DFT results

| Compound | Space group | Theory | Remark | Energy of mixing from Ca3NSb and Ba3NSb in the Pm-3m structure [meV/atom] |
|---|---|---|---|---|
| Ba2CaNSb | P4/mmm | PBE | doubtful: the cell and its end members may not have kept one structure | 55.68 |